## unmodified tungsten (110), ordered monolayer of the thiol C11H22S (R-SH → RS* + ½ H2, R = undec-10-enyl), 4.72 × 10¹⁴ molecules/cm², 1 per cell
BEEF-vdW on rev-vdW-DF2 geometries results
remark: not checked against measurements
reaction energy per molecule (from the uncoated surface and the gas, negative if favourable): -2.78 eV
work function of the uncoated surface: 5.07 eV